Simulation summary

With HSE06 on r2SCAN geometries, we obtain for an O atom (bonded to 1 In, 1 Ga and 2 Zn; to 1 In, 1 Ga and 1 Zn without the defect; 3.91 Å from the defect) at an O vacancy holding one H (charge +1; as H on metal; the missing O was bonded to 1 In and 2 Zn; nearest metals In at 1.9 Å, Zn at 2.2 Å, Zn at 2.3 Å, Zn at 3.3 Å and In at 4.1 Å) in low-density amorphous InGaZnO4 (5.24 g/cm³) (remark: such values missed their lab check; a learned potential made the glass; includes a lasting rearrangement of the glass) a NQCC C_Q for ¹⁷O of 3.47 MHz.